First-principles data

NH2-functionalized α-cristobalite SiO2(101) (4.9 groups nm⁻²), reaction N-H* + Hf(MeCp)2Me(OMe) → N-Hf(MeCp)2Me* + MeOH (Hf(MeCp)2Me(OMe) = methoxo(methyl)bis(methylcyclopentadienyl)hafnium), simulation cell cross-section 1.63 nm² by ωB97M-V//r²SCAN+rVV10 (remark: r2SCAN+rVV10 missed its lab check on barriers; the slab has a lower form; the surface is metastable, as it has a lower form) -> activation barrier (from the adsorbed state) 1.25 eV, transition-state energy (relative to the separated reactants) 0.19 eV
TiN(111) surface with a full O monolayer at bulk-continuation N sites, one in three O present as O-H, reaction O-H* + WCl5 → O-WCl4* + HCl, simulation cell cross-section 0.93 nm² by optB88-vdW//r²SCAN+rVV10 (remark: r2SCAN+rVV10 missed its lab check on barriers; a lower path may exist; crowded by its periodic images; includes a surface proton's move; other bonds change too; the adsorbed molecule is an ion) -> activation barrier (from the adsorbed state) 1.12 eV
amorphous HfO2 with 6.7 OH per nm², reaction Hf(NEtMe)4 → HfC12H32N4(H)* (in which the surface's O-H bond parts, with what it took from the surface in brackets; Hf(NEtMe)4 = tetrakis(ethylmethylamido)hafnium) at a full inhibitor layer of ethanol (bound by EtOH + OH* → C2H5O* + H2O; 5.9 per nm²), less one molecule per cell,, 1.19 nm² cell by ωB97M-V//r²SCAN+rVV10 (remark: not checked against measurements; an unconfirmed saddle; crowded by its periodic images; one patch of a glass that a learned potential made) -> activation barrier (from the adsorbed state) 0.79 eV
H/Si(110) (1 H on each first-layer Si), reaction Si-H* + Ge2H6 → Si-GeH2(GeH3)* + H2, simulation cell cross-section 1.25 nm² by ωB97M-V//r²SCAN+rVV10 (remark: r2SCAN+rVV10 missed its lab check on barriers; a lower path may exist) -> activation barrier (from the adsorbed state) 2.97 eV, transition-state energy (relative to the separated reactants) 2.65 eV